Simulation summary

Ca₂AuBi (Fm3̄m), (110) slab, 10.6 Å film; DFT-r2SCAN; surface energy σ: 0.56 J/m2